Calculated properties

| crystal | symmetry | case | theory | remark | CBM depth below vacuum [eV] |
|---|---|---|---|---|---|
| Mo$_2$S$_3$Te | Pmc2$_1$ | two-dimensional structure, 1 layer | DFT-HSE06 | doubtful | 4.56 |
| W$_2$MoS$_4$Te$_2$ | - | neutral Mo$_\text{Te}$ (next to 1 Mo and 2 W) in a sheet, 27-atom cell | DFT (LDA) | doubtful | 3.81 |
| BaMgS$_2$ (001) | Pnma | 13.8 Å film | DFT-PBEsol | - | 3.52 |
| CsIBr$_2$ (10$\bar{1}$0) | R$\bar{3}$m | 14.8 Å film | r²SCAN+D4+SOC | - | 3.84 |
| IrPTe | P21/c | (001) surface, 12.1 Å film | optPBE-vdW | - | 4.80 |
| BaGaSbF (100) | P4/nmm | 9.6 Å film | DFT-HSE06 | - | 3.02 |
| InAlPAs | Cm | (010) surface, 4.1 Å film | DFT-r2SCAN | - | 3.57 |
| Cd$_4$Se$_3$Te (11$\bar{2}$0) | R3m | 8.7 Å film | DFT-r2SCAN | - | 4.11 |
| Rb2YScS4 | - | (11-20) film, about 8 Å thick, with Na for the outermost Rb | DFT-r2SCAN | - | 1.94 |
| YO$_2$ (010) | C2/m | 3.7 Å film | DFT (LDA) | - | 2.19 |
| Zr$_2$PtGe$_2$ (100) | P4/mbm | 6.5 Å film | r²SCAN+SOC | - | 3.50 |
| Na$_3$BrI$_2$ (100) | Immm | 11.0 Å film | DFT-r2SCAN | - | 1.92 |